Simulation summary

1. W2MoS4Se2 (Cm, monoclinic), two-dimensional (2D) nanosheet, 1 layer: PBE+D3(BJ) calculated bandgap 1.75 eV